Calculated properties

gas-phase reaction SeCl2 + NH3 → SeCl(NH2) + HCl
functional: r2SCAN-D4//PBE0-D3(BJ)
remark: not checked against measurements
reaction enthalpy at 298 K: 1.2 kJ/mol

gas-phase reaction WOCl4 → WOCl3 + Cl
functional: optB88-vdW//PBE0-D3(BJ)
reaction enthalpy at 298 K: 310.5 kJ/mol

gas-phase ligand-exchange reaction TiI₄ + SiH₂Cl₂ → TiClI₃ + SiH₂ClI
functional: CCSD(T)//ωB97X-D3(BJ)
remark: not checked against measurements
reaction enthalpy at 298 K: 14.1 kJ/mol

gas-phase abstraction Ru(EtCp)(dmpd) + OH → Ru(cyclo[C(CHCH3)CHCHCHCH])(dmpd) + H2O, dmpd: 2,4-dimethylpentadienyl
functional: PBE0-D3(BJ)//ωB97X-D3(BJ)
remark: the same calculation in ωB97M-V missed its lab check on transition metals' reaction enthalpies
reaction enthalpy at 298 K: -118.1 kJ/mol